Computed values

orthorhombic strontium zirconium trioxide (SrZrO₃) [Pnma, #62], Zr-site vacancy (VZr), growth conditions giving the lowest defect formation energy
functional: r²SCAN with HSE06 band edges
ΔEf(q = +4) with the Fermi energy at the VBM: 1.01 eV
ΔEf(q = +3) with the Fermi energy at the VBM: 2.27 eV
ΔEf(q = +1) with the Fermi energy at the VBM: 5.15 eV
ΔEf(q = 0) with the Fermi energy at the VBM: 6.51 eV
ΔEf(q = -1) with the Fermi energy at the VBM: 8.42 eV
ΔEf(q = -2) with the Fermi energy at the VBM: 10.38 eV

monoclinic hafnium(IV) oxide [P2₁/c, #14], In-on-Hf substitution complexed with a F-on-O substitution (InHf–FO)
functional: r2SCAN meta-GGA
lowest calculated energy vs. the NN pair (charge 0, separation 3.57 Å): 0.31 eV
lowest calculated energy vs. the NN pair (charge 0, separation 3.73 Å): 0.36 eV
lowest calculated energy vs. the NN pair (charge 0, separation 3.92 Å): 0.33 eV
lowest calculated energy vs. the NN pair (charge 0, separation 4.28 Å): 0.33 eV
lowest calculated energy vs. the NN pair (charge 0, separation 4.52 Å): 0.33 eV
lowest calculated energy vs. the NN pair (charge 0, separation 4.77 Å): 0.32 eV

orthorhombic La₂Ag₃Ga intermetallic [Pmm2, #25], (001)-oriented surface, La termination above Ag
functional: r2SCAN meta-GGA
E_vac − EF: 2.60 eV

(001)-oriented triclinic calcium tin oxide CaSn₂O₅ surface [P1̄, #2], half a layer of Sn termination above O, from the bulk band edges
functional: r2SCAN meta-GGA
conduction band minimum below the vacuum level: 4.76 eV